{"formula": "Ir2Mg3H5", "sg": "Cm, #8", "xc": "isotropic Eliashberg theory in PBEsol", "superconducting temperature by isotropic Eliashberg theory [K]": 0.1}
{"formula": "Ga2La2I", "sg": "P63/mmc, #194", "xc": "isotropic Eliashberg theory in PBEsol", "superconducting temperature by isotropic Eliashberg theory [K]": 0.0}
{"formula": "RhLaGeSi", "sg": "Cmcm, #63", "xc": "isotropic Eliashberg theory in PBEsol", "superconducting temperature by isotropic Eliashberg theory [K]": 2.6}
{"formula": "L12 Ir3Ti", "xc": "isotropic Eliashberg theory in PBEsol", "superconducting temperature by isotropic Eliashberg theory [K]": 0.3}
{"formula": "Ti2CaN3", "sg": "P-3m1, #164", "xc": "isotropic Eliashberg theory in r²SCAN", "superconducting temperature by isotropic Eliashberg theory [K]": 12.0}
{"formula": "Sr3Al2Si4", "sg": "P-3m1", "xc": "isotropic Eliashberg theory in PBEsol", "superconducting temperature by isotropic Eliashberg theory [K]": 3.1}
{"formula": "Nb3ErC4", "sg": "R-3m, #166", "xc": "isotropic Eliashberg theory in r²SCAN", "superconducting temperature by isotropic Eliashberg theory [K]": 15.1}
{"formula": "CuNb6Ge", "sg": "Pm-3, #200", "xc": "isotropic Eliashberg theory in PBEsol", "superconducting temperature by isotropic Eliashberg theory [K]": 24.6}
{"formula": "CuRhZr4", "sg": "I422, #97", "xc": "isotropic Eliashberg theory in PBEsol", "superconducting temperature by isotropic Eliashberg theory [K]": 7.3}
{"formula": "RuReNb2", "sg": "Fm-3m, #225", "xc": "isotropic Eliashberg theory in PBEsol", "superconducting temperature by isotropic Eliashberg theory [K]": 11.4}
{"formula": "MgLa4", "sg": "I4/m, #87", "xc": "isotropic Eliashberg theory in PBEsol", "superconducting temperature by isotropic Eliashberg theory [K]": 7.2}
{"formula": "PdBa", "sg": "P63/mmc, #194", "xc": "isotropic Eliashberg theory in PBEsol", "superconducting temperature by isotropic Eliashberg theory [K]": 0.0}
{"formula": "cubic Laves phase Ir2La", "xc": "isotropic Eliashberg theory in PBEsol", "superconducting temperature by isotropic Eliashberg theory [K]": 0.0, "measured": "superconducting temperature = 0.48 K"}
{"formula": "La3PdPt2Sn3", "sg": "P-62m", "xc": "isotropic Eliashberg theory in PBEsol", "superconducting temperature by isotropic Eliashberg theory [K]": 0.0}
{"formula": "B2 ScAl", "sg": "Pm-3m", "xc": "isotropic Eliashberg theory in PBEsol", "superconducting temperature by isotropic Eliashberg theory [K]": 0.0}
{"formula": "BaPdHg", "sg": "P-6m2", "xc": "isotropic Eliashberg theory in PBEsol", "superconducting temperature by isotropic Eliashberg theory [K]": 0.0}